{"formula": "ZnO", "case": "migration of the Cu interstitial, path: the lowest for long-range travel within one plane, charge +1", "xc": "DFT-PBEsol", "remark": "a rival form or path lies close; not checked against measurements", "migration volume (positive if pressure raises the barrier) [Å³]": -2.5, "slope of the migration barrier with tensile biaxial strain in the (001) plane [meV/%]": 6, "slope of the migration barrier with tensile strain under uniaxial stress along [100] (minimum over orientations) [meV/%]": -8, "slope of the migration barrier with tensile strain under uniaxial stress along [100] (maximum over orientations) [meV/%]": 8}